Simulation summary

SmOI (P4/nmm) by r²SCAN+rVV10 → nearest-neighbour Sm–O distance 2.30 angstrom, nearest-neighbour Sm–I distance 3.40 angstrom